At the PBEsol+D3 level, GaAl3O6 [R-3] (R-3 order with 12% unlike pairs) (remark: doubtful: it includes the strain energy of another functional's geometry) shows an energy relative to the R3 order of 1.676 meV/atom. At the PW91 level, In3ScO6 [R32] (remark: doubtful: it includes the strain energy of another functional's geometry) shows an energy relative to the R3 order of -0.381 meV/atom.